Computed values

BaCsSb (No. 129) by DFT-HSE06 → mean electron mass 0.27 m_e
InCdCaNaBr6 (No. 146) by DFT-r2SCAN → mean electron mass 0.66 m_e
Cs2K2ZnSb2 (R-3m) by DFT-r2SCAN → mean electron mass 0.28 m_e
ScLiSeTe (No. 156) by DFT-PBEsol → mean electron mass 0.92 m_e
BaCa2Sb2 (P-3m1) by GLLB-SC → mean electron mass 0.54 m_e
Al5InP4As2 (No. 156) by DFT-PBEsol → mean electron mass 0.33 m_e
Hf4Ni4AlGaSb2 (I-4) by DFT-PBEsol (remark: doubtful) → mean electron mass 0.53 m_e
La2GeTiO6 (No. 148) by MS0 → mean electron mass 0.72 m_e
Ga3AlSiO8 (No. 8) by DFT-PBEsol → mean electron mass 0.33 m_e
yttrium selenide fluoride (No. 129) by DFT-PBEsol → mean electron mass 0.37 m_e
CdBaSe2O6 (No. 148) by SCAN+rVV10 → mean electron mass 2.52 m_e
Al2AsPSe8 (No. 5) by DFT (LDA) (remark: doubtful: the gap is so narrow that the bands may be inverted) → mean electron mass 0.41 m_e
CaSrCs2Br6 (No. 225) by DFT-PBEsol → mean electron mass 0.34 m_e
Zn3BeSe2STe (No. 8) by DFT-r2SCAN → mean electron mass 0.21 m_e
SbVO4 (I41/amd) by DFT-r2SCAN (remark: doubtful) → mean electron mass 0.82 m_e
SrZrAs2O8 (C2/m) by BLYP → mean electron mass 0.86 m_e
WTa2O8 (No. 8) by MS-PBEl → mean electron mass 0.82 m_e
Rb2ScInBr6 (R-3) by DFT-PBEsol (remark: doubtful) → mean electron mass 0.99 m_e
lithium gallium disulfide (No. 115) by TM → mean electron mass 0.25 m_e
PbSb2O6-type calcium metaantimonate (No. 162), biaxially strained by -4.5% in the (0001) plane, cell otherwise fixed by mBJ → mean electron mass 0.59 m_e
B2NP (No. 122) by DFT-r2SCAN (remark: doubtful) → mean electron mass 0.37 m_e
Al2Ga4P3As3 (No. 115) by DFT-r2SCAN → mean electron mass 0.31 m_e
CuIn3Cl4 (No. 121) by DFT-HSE06 → mean electron mass 0.83 m_e
CuCa2O2I (No. 166) by DFT-r2SCAN → mean electron mass 1.00 m_e